Calculated properties

According to r2SCAN on r2SCAN+rVV10 geometries, a surface Hf atom (bonded to 6 O, and to N of the adsorbate; 1.5 Å below the adsorbate-free surface's top heavy atom) beside intact adsorbed SiMe3(NMe2) on monoclinic HfO2(-111) hydroxylated to 2.3 bridged and 2.3 terminal OH groups/nm² (adsorbed at an areal density of 0.76/nm²) has a Bader charge of Hf (ground state) of 2.66 e and a Bader charge of Hf (with the core hole, counting its charge) of 2.78 e.